DFT results

optB86b-vdW predicts that TaW$_{2}$MoP$_{4}$ [P3m1] has a N(E) within ~0.2 eV of E$_{F}$ of 0.444 states/eV per atom.
DFT (LDA) predicts that YIrP2 [I-4m2] has a N(E) within ~0.2 eV of E$_{F}$ of 0.446 states/eV per atom and a mean Fermi speed of 4.565 10⁵ m/s.
AM05 predicts that Cd2Pb2P3Sb [C2] has a N(E) within ~0.2 eV of E$_{F}$ of 0.046 states/eV per atom.
DFT (LDA) gives VCuAl [I4mm] a N(E) within ~0.2 eV of E$_{F}$ of 0.525 states/eV per atom and a mean Fermi speed of 3.385 10⁵ m/s.